DFT results

We ran M06-2X on ordered Si0.5Ge2.5N4 [Pm] and found that its theoretical bandgap is 7.5 eV.